Compound & Space group & System & Functional & Result \\
\hline
CdZn$_4$Se$_4$Te & R3m & - & DFT-PBEsol & volume 24 Å³/atom \\
L12 CrNi$_3$ & - & - & vdW-DF2 & volume 12 Å³/atom \\
Rb2In2As2O & C2/m & - & DFT-PBEsol & E$_{form}$ -0.7 eV/atom \\
Ba$_2$MgAu & - & (110) surface slab, about 8 Å thick (on the ordered crystal's own axes) & DFT-PBEsol & density of states N(E) averaged over approximately E$_F$ ± 0.2 eV 1.113 states/eV per atom \\
RuRh$_3$ & I4/mmm & neutral Ru antisite on the Rh site (site 1 of 2), 32-atom cell & MS0 & density of states N(E) averaged over approximately E$_F$ ± 0.4 eV 1.098 states/eV per atom \\
Mn$_5$B$_2$Ge & Fmmm & - & r2SCAN+rVV10 & density of states N(E) averaged over approximately E$_F$ ± 0.4 eV 0.514 states/eV per atom; spin polarisation in the vicinity of the Fermi level 26.60 %; maximum local spin moment 2.680 μ_B \\
Sc$_2$CuGa$_3$ & P3m1 & (11$\bar{2}$0)-oriented surface, 4.2 Å film & HISS & electron work function 4.2 eV \\
Sr2AlGeAs & P21/m & - & DFT-PBEsol & shear modulus (VRH average) 18.60 GPa; aggregate Young's modulus Y (VRH) 46.78 GPa; maximum zone-centre phonon frequency ω$_{max}$ of the modelled cell 395.8 cm-1; VRH Poisson's ratio 0.258; longitudinal acoustic velocity (polycrystalline average) 3.752 km s⁻¹; v$_t$ (polycrystal) 2.143 km s⁻¹ \\